At the r2SCAN with HSE06 band edges level, SiGe(001) covered by Hf shows an electron barrier height of 0.25 eV and a hole barrier height of 0.78 eV.

According to r2SCAN with HSE06 band edges, GaN(000$\bar{1}$) covered by Rh$_2$P (remark: this method failed its lab check) has an electron barrier height of 2.43 eV and a hole barrier height of 0.72 eV.

According to r2SCAN+rVV10 with HSE06 band edges, the MnBi(10$\bar{1}$0) [P6$_3$/mmc]/Sr$_3$SiO(100) [Pnma] interface (remark: this method failed a lab check: a barrier's change between two metals on one substrate) has an electron barrier height of 0.81 eV and a hole barrier height of -0.13 eV.

At the r2SCAN+rVV10 with HSE06 band edges level, Cu(111) deposited on rhombohedral trifluoride-type AlF$_3$(10$\bar{1}$0) shows an electron barrier height of 2.82 eV.

According to r2SCAN+rVV10 with HSE06 band edges, the CoGa(110) [Pm$\bar{3}$m]/CaNb$_2$O$_4$(100) [Pbcm] interface (remark: this method failed a lab check: a barrier's change between two metals on one substrate) has an electron barrier height of 1.73 eV and a hole barrier height of 0.36 eV.

At the r2SCAN+rVV10 with HSE06 band edges level, Sn(100) deposited on Hf-terminated orthorhombic perovskite-type SrHfO$_3$(010) shows an electron barrier height of 2.30 eV.

According to r2SCAN with HSE06 band edges, 6H-SiC(0001) covered by YIn$_3$ (remark: this method failed its lab check) has an electron barrier height of 0.94 eV and a hole barrier height of 1.97 eV.

According to r2SCAN with HSE06 band edges, YGa on H-terminated diamond(111) (remark: this method failed its lab check) has an electron barrier height of 3.45 eV and a hole barrier height of 1.85 eV.

According to r2SCAN with HSE06 band edges, Ge(001) covered by PdCu$_3$ (remark: this method failed its lab check) has an electron barrier height of 0.59 eV and a hole barrier height of 0.07 eV.

At the r2SCAN with HSE06 band edges level, InGaP$_2$(001) covered by Sr$_5$Si$_3$ (remark: this method failed its lab check) shows an electron barrier height of 0.87 eV and a hole barrier height of 0.86 eV.

At the r2SCAN+rVV10 with HSE06 band edges level, I41/amd YSi2(001) on F-43m AlSb(100) (remark: this method failed a lab check: a barrier's change between two metals on one substrate) shows an electron barrier height of 1.09 eV and a hole barrier height of 0.46 eV.

At the r2SCAN with hybrid band edges level, the a-Al$_{0.9}$Ca$_{0.1}$O$_{1.45}$/GaN heterojunction (remark: a learned potential made the glass; this method failed a lab check: barrier for electrons) shows a conduction-band offset ΔE$_c$ (Al$_{0.9}$Ca$_{0.1}$O$_{1.45}$ minus GaN) of 2.231 eV.